Calculated properties

With rev-vdW-DF2, we obtain for the band of the N-H stretch of weakly hydrogen-bonded NH bonded to three Al (one mode per cell) at the reacting site after the step N-H* + SiMe3(NMe2) → N-SiMe3* + HNMe2 on AlN(10-10) fully covered with Al–NH2 and N–H groups (one adsorbate per top-layer Al or N) (0.9 nm² cell) (remark: the product may have lower forms) a mean bond length ⟨r⟩ of the stretching bonds of 1.034 Å.
With RPBE//r2SCAN+rVV10, we obtain for the reaction SiCl2(g) → SiCl2* (addition to dangling bonds; the Si atom bridges the two sites) at an atom of a step's edge and a top atom bonded to it (bare Si and bare C) on H-covered 4H-SiC(000-1) with bilayer steps, apart from the reacting sites (2.62 nm² cell) (remark: not checked against measurements) an energy of reaction, from isolated reactants to product of -1.56 eV.